Simulation summary

formula & symmetry & method & ΔH$_f$ [eV per atom] \\
\hline
Cd$_2$Cs$_2$SnTe$_4$ & C2/m, #12 & LDA & -0.6 \\
AgAu$_3$Mg$_2$Y$_2$ & I4mm, #107 & PET-OMAD-S (machine-learned potential) & -0.6 \\